Computed values

HSE06 run on Ru6WNbSi4 (I4/mmm), +0.5% uniaxial deformation along [001] finished: DOS within ~0.4 eV of E_F = 0.347 states/eV per atom